{"formula": "ErPt3Ga2", "sg": "P63/mmc", "xc": "r²SCAN", "crystal density [g cm⁻³]": 14.65, "decomposition energy ΔEd (compound minus competing phases) [meV/atom]": -24, "D(EF) [per eV per atom]": 0.32}
{"formula": "CuCd2AlSe4", "sg": "I-42m, tetragonal", "xc": "r²SCAN", "crystal density [g cm⁻³]": 5.24, "decomposition energy ΔEd (compound minus competing phases) [meV/atom]": 15, "atomization energy per atom [eV atom⁻¹]": 3.21}
{"formula": "Tl2MoF5", "sg": "Pnma", "xc": "r²SCAN+U", "volume [A^3/atom]": 17.7}
{"formula": "tricalcium divanadate", "sg": "C2/m, monoclinic", "case": "(20-1) surface", "xc": "r²SCAN", "E_surf [J m-2]": 0.70}
{"formula": "Ti4GaC2", "sg": "R-3m, rhombohedral", "xc": "r²SCAN", "ΔEf [eV atom⁻¹]": -0.77}
{"formula": "ZnNi2O3(O2)", "sg": "C2/m, monoclinic", "xc": "r²SCAN", "B0 [GPa]": 97}
{"formula": "Cs2PbO2", "sg": "P-1, triclinic", "xc": "r²SCAN+rVV10", "volume [A^3/atom]": 27.8}
{"formula": "gamma-TiAl", "sg": "P4/mmm", "experiment": "TiAl (L1_0 (gamma), P4/mmm): Young's modulus = 174.1 GPa (polycrystal, 298 K, single-phase, composition off-stoichiometric, electropolished, tensile test); TiAl (γ, P4/mmm): shear modulus = 70.1 GPa", "xc": "r²SCAN", "shear modulus G [GPa]": 77, "elastic modulus [GPa]": 189}
{"formula": "Nb5Ga3", "sg": "I4/mcm", "xc": "r²SCAN", "B0 [GPa]": 176}
{"formula": "Sr2NbO4", "sg": "I4/mmm, tetragonal", "case": "(001) surface", "xc": "r²SCAN", "E_vac − EF [eV]": 2.15}
{"formula": "HfTi3N", "sg": "Pm-3m, cubic", "xc": "r²SCAN", "volume [A^3/atom]": 15.1}
{"formula": "hexagonal cadmium monosulfide", "case": "(10-10) surface", "experiment": "CdS (P63mc): ionisation energy = 7.21 eV", "xc": "r²SCAN", "ionization energy [eV]": 6.20}
{"formula": "Li2AgF3", "sg": "P-3m1, trigonal", "xc": "r²SCAN+rVV10", "volume [A^3/atom]": 9.8}
{"formula": "Nb3N2", "sg": "R-3c, rhombohedral", "case": "(11-23) surface", "xc": "r²SCAN", "E_vac − EF [eV]": 3.94}
{"formula": "BaSiN2", "sg": "Cmce", "xc": "diffusion Monte Carlo on cohesion (with LDA's fixed nodes)", "DMC cohesive energy [eV atom⁻¹]": 5.43}
{"formula": "CuZn2GaTe4", "sg": "I-42m", "xc": "AFQMC on cohesion (against r²SCAN+rVV10)", "AFQMC correction to the cohesive energy [eV atom⁻¹]": -0.17}
{"formula": "CoSeO4·5H2O", "sg": "P-1, triclinic", "xc": "r²SCAN+U", "B0 [GPa]": 35}
{"formula": "Rb2AgVS4", "sg": "Fddd, orthorhombic", "xc": "GW (G₀W₀@HSE06)", "theoretical band-gap energy [eV]": 2.93}
{"formula": "KBaBiO4", "sg": "I4mm", "xc": "r²SCAN", "total magnetic moment per atom [μ_B/atom]": 0.00}
{"formula": "As2Te2Se", "sg": "R-3m, rhombohedral", "xc": "diffusion Monte Carlo on cohesion (with LDA's fixed nodes)", "DMC cohesive energy [eV atom⁻¹]": 2.61}
{"formula": "CdAsP", "sg": "Pna21, orthorhombic", "xc": "HSEsol", "ΔEf [eV atom⁻¹]": -0.13}
{"formula": "Li4LaP2", "sg": "R-3m, rhombohedral", "xc": "r²SCAN", "B0 [GPa]": 54}
{"formula": "RbNaZrS3", "sg": "C2/c, monoclinic", "xc": "diffusion Monte Carlo on cohesion (with LDA's fixed nodes)", "DMC cohesive energy [eV atom⁻¹]": 4.43}
{"formula": "Ba2Sc2O5", "sg": "Ima2", "xc": "r²SCAN", "total magnetic moment per atom [μ_B/atom]": 0.00}
{"formula": "Sc2Al", "sg": "P63/mmc, hexagonal", "xc": "r²SCAN", "volume [A^3/atom]": 21.3}
{"formula": "LiI", "sg": "P63mc", "experiment": "LiI (NaCl structure, Fm-3m): shear modulus = 10.89 GPa (polycrystal, 298 K, Voigt-Reuss-Hill average of single-crystal constants, from single-crystal elastic constants), Young's modulus = 27.45 GPa (polycrystal, 298 K, Voigt-Reuss-Hill average of single-crystal constants, from single-crystal elastic constants)", "xc": "r²SCAN", "shear modulus G [GPa]": 6, "elastic modulus [GPa]": 15}
{"formula": "Mg3MnNi2", "sg": "Fd-3m, cubic", "xc": "PBEsol+DMFT at 600 K with a fixed double counting", "spectral weight on magnetic ions normalised to the total at the poorer edge of the DMFT energy gap, assigned 0 if there is no gap or a broad band sets it [%]": 0.00}
{"formula": "HfMnNi4", "sg": "F-43m, cubic", "xc": "r²SCAN", "largest atomic magnetic moment [Bohr magnetons]": 3.92, "spontaneous magnetization [T]": 0.76, "abs(P(EF)) [%]": 53, "energy of the lowest non-ferromagnetic order relative to the ferromagnetic state [meV per magnetic atom]": 88}
{"formula": "NbMo5", "sg": "Cmmm", "case": "(201) surface", "xc": "r²SCAN", "E_surf [J m-2]": 3.29}
{"formula": "Na6Ti2O7", "sg": "P2/c, monoclinic", "xc": "r²SCAN", "B0 [GPa]": 49}
{"formula": "Rh7Pt", "sg": "Fm-3m, cubic", "case": "(331) surface", "xc": "r²SCAN", "E_surf [J m-2]": 2.47}
{"formula": "X2-scandium monosilicate", "sg": "C2/c, monoclinic", "case": "compare: mixture", "xc": "LDA", "volume in the local-density approximation [A^3/atom]": 11.13, "formation energy in the local density approximation [eV atom⁻¹]": -3.635}